Within PET-OMat-S (machine-learned potential), Ir2Cu2Pt in C2/m, No. 12 (remark: without LO-TO splitting) is found to have a highest-frequency Γ mode without LO–TO splitting of 233 cm⁻¹.